At the HSEsol+SOC level, the (110) face of Zr2Pt2GaBi in I-42d (thickness t = 8.9 Å) shows an EA of 3.9 eV.
According to r2SCAN meta-GGA, Pd2Au7 in P-31m has an average DOS within approximately ±0.4 eV of the Fermi level of 0.338 states/eV per atom.
According to GGA-PBEsol, the (100) face of TaNi7As2 in I4/mmm (thickness t = 7.3 Å) has a surface energy σ of 1.9 J m-2.
At the GGA-PBEsol level, a neutral Ba vacancy in Ba2GeTe5 in Cm (32-atom cell) shows an average outward displacement of the defect's nearest neighbors of 0.036 Å and a largest displacement of a host atom of 0.266 Å.
At the r2SCAN+D3(BJ)-ATM+SOC level, the (110) surface of Ta4NbMo5 in P4/mmm (4.5 Å film) (remark: doubtful) shows an average DOS within approximately ±0.2 eV of the Fermi level of 1.298 states/eV per atom.
At the GGA-PBEsol level, the (10-10) surface of Mg5In in R32 (7.9 Å film) shows an E_vac − EF of 3.6 eV.
According to r2SCAN meta-GGA, the (11-20) surface of In3Ga2PSb4 in R3m (4.4 Å film) has an E_vac − E_VBM of 5.2 eV.
At the r2SCAN meta-GGA level, a neutral Sb interstitial in Hf2Zr3Sb3 in P63/mcm (32-atom cell) shows a largest displacement of a host atom of 0.183 Å.
At the DFT-LDA level, Sb on the Sn site (site 1 of 2) in HfSn2Pt2S10 in P3m1 (1 of 6 replaced) shows a calculated HOMO-LUMO energy gap ΔEHL of 0.000 eV.
At the BLYP level, Mg2RuIrZn2 in Pm shows an average DOS within approximately ±0.4 eV of the Fermi level of 0.554 states/eV per atom, a near-EF spin polarization of -9.80 % and a max. atomic spin moment ms of 0.423 Bohr magnetons.
At the HSE06 hybrid DFT level, a neutral Pt-on-Ti antisite (site 2 of 2) in Ti4Pt4GeSi3 in I-42m (24-atom cell, from the pure elements) shows a defect formation enthalpy ΔHf of 4.5 eV.
According to HSE06 hybrid DFT, a (111) film of V (about 8 Å thick) has an average DOS within approximately ±0.2 eV of the Fermi level of 0.858 states/eV per atom.
At the GGA-PBEsol level, I substituting for Se in Cu5Se2O in P21/m (1 in 8) shows a cell parameter a of 3.821 Å, a unit-cell parameter b of 11.61 Å, a unit-cell edge length c of 6.204 Å, a mean dopant-site bond length (CN = 6) of 2.779 Å and a ΔV/V (per-atom volumes) of 2.298 %.
At the r2SCAN meta-GGA level, a neutral Hf-site vacancy (12-fold site) in Hf4RhAu in P4/mmm (supercell of 24 atoms) shows an average DOS within approximately ±0.4 eV of the Fermi level of 0.784 states/eV per atom.
According to r2SCAN meta-GGA, a neutral Cr antisite on the Hf site in Cr4Hf2Ge5 in Ibam (supercell of 44 atoms) (remark: doubtful) has an average DOS within approximately ±0.4 eV of the Fermi level of 0.631 states/eV per atom, a near-EF spin polarization of 19.11 %, a total magnetic moment per cell of 21.81 Bohr magnetons and a max. atomic spin moment ms of 3.236 Bohr magnetons.
According to PBEsol+DMFT, VTaGe in P-62m has a maximum long-time d-shell magnetic moment in the paramagnetic phase of 0.659 Bohr magnetons, a largest instantaneous d-shell magnetic moment of 1.958 Bohr magnetons and an effective mass enhancement of 1.506.
According to HSE06 hybrid DFT, In substituting for Sn in Zn2Sn2PSb3 in C2 (1 in 8) has a ΔE_sub of 0.2 eV.
At the GGA-PBEsol level, a neutral Ge antisite on the Sb site in Sr5Ge2Sb in Fmmm (supercell of 32 atoms) shows an average DOS within approximately ±0.4 eV of the Fermi level of 0.357 states/eV per atom.
At the GGA-PBEsol level, the (100) face of MgRh2Ni in I-4m2 (thickness t = 7.5 Å) shows a calculated VBM–CBM gap of 0.0 eV.
According to HSE06 hybrid DFT, Rh on the Co site (site 2 of 3) in Co3Pd5Ni2 in P3m1 (dopant: Rh, 16.7%) (remark: doubtful: the cells may be in different spin or electronic states, so their differences needn't come from the stated change) has an average DOS within approximately ±0.4 eV of the Fermi level of 0.493 states/eV per atom, a near-EF spin polarization of -46.45 % and a total magnetic moment per cell of 17.37 Bohr magnetons.
According to AM05, FeBi2O6 in P42/mnm has an average DOS within approximately ±0.4 eV of the Fermi level of 0.339 states/eV per atom, a near-EF spin polarization of -1.80 % and a max. atomic spin moment ms of 3.579 Bohr magnetons.
According to r2SCAN-L, the (11-20) surface of delafossite CuAlO2 in R-3m (5.7 Å film) (remark: doubtful: it includes the strain energy of another functional's geometry) has a surface energy σ of 1.4 J m-2.
At the BEEF-vdW level, YZrZn2 in Fm-3m shows a calculated VBM–CBM gap of 0.0 eV.
At the r2SCAN meta-GGA level, a neutral Ti-site vacancy (site 6 of 7) in WTi7Si5Ge3 in Pm (32-atom simulation cell, with respect to the elemental phases) (remark: doubtful: it includes the strain energy of another functional's geometry) shows a defect formation enthalpy ΔHf of 2.1 eV.